Calculated properties

r2SCAN+U gives FeP2TeO8 (P-1, no. 2) an energy of formation of -1.99 eV/atom.